Computed values

low-density amorphous SiO2, one H2 molecule, diffusion bottleneck in a single cell, its center 3.24 Å from the closest atom of the guest-free glass, closest contact d(H–O) = 2.95 Å by r2SCAN+rVV10 (remark: not checked against measurements; the glass is a bond-switching model; the top is approximate, as no saddle converged) -> activation energy for permeation, from the gas phase to the top of the easiest path through the glass -0.06 eV, Ea for diffusion (highest transition state on the easiest route through the glass vs. the most stable site) 0.06 eV, ZPE correction to the permeation barrier 0.03 eV
amorphous organosilicate dielectric (SiCOH) averaging 0.67 methyl groups per silicon atom (simulated as Si27C18O45H54), one NH3 molecule, in the limiting constriction of one cell, whose centre lies 1.74 Å from the nearest atom of the undistorted network, shortest contact 2.08 Å for H···H by r2SCAN on r2SCAN+rVV10 geometries (remark: not checked against measurements; the glass is a bond-switching model; a lower path may be missing; the top is approximate, as no saddle converged) -> activation energy for permeation, from the gas phase to the top of the easiest path through the glass 0.29 eV, Ea for diffusion (highest transition state on the easiest route through the glass vs. the most stable site) 0.58 eV